Mn3Ni2Cu (#156) by PBEsol => DOS within ~0.2 eV of E_F 1.299 states/eV per atom, spin polarization P close to the Fermi level -5.57 %, max. atomic spin moment m_s 0.284 Bohr magnetons